glassy Si₃N₄, tin-for-silicon substitution (Sn_Si) by HSE (remark: this method failed its lab check in oxides; a learned potential made the glass) → σ of ε(0/-1) − E_VBM over sites 0.21 eV, σ of ε(-1/-2) − E_VBM over sites 0.60 eV, σ of ε(0/-2) − E_VBM over sites 0.37 eV
glassy hafnium-silicon-nitrogen-oxygen (18.2 at.% Hf, 18.2 at.% Si, 18.2 at.% N and 45.5 at.% O), zirconium-for-hafnium substitution (Zr_Hf) by HSE (remark: this method failed its lab check in oxides; a learned potential made the glass) → σ of ε(0/-1) − E_VBM over sites 0.26 eV